single Cr adatom on θ-TaN(0001) carrying a complete NH layer on the next N sites
functional: transition-state theory on RPBE
remark: the same calculation in r2SCAN+rVV10 missed its lab check on barriers; the saddle is unconfirmed; an idealized termination; the prefactor is assumed, and may be tenfold off
per-path rate constant for hopping in the lowest-barrier direction at 25 °C: 4.2e-07 s⁻¹
per-path rate constant for hopping in the lowest-barrier direction at 100 °C: 0.0038 s⁻¹
per-path rate constant for hopping in the lowest-barrier direction at 250 °C: 130 s⁻¹
per-path rate constant for hopping in the lowest-barrier direction at 400 °C: 45000 s⁻¹

bare Ir(111), C atom (bonded to N and 3 C) of intact adsorbed Ta(NtBu)(NEt2)3, coverage 0.63 per nm²
functional: r2SCAN on r2SCAN+rVV10 geometries
Q_Bader of C (ground state): 0.39 e
atoms-in-molecules (AIM) charge on C with the core vacancy present and its charge counted: -0.65 e
adsorbate Bader electron gain in the core-hole state (overstates charge transfer): 0.61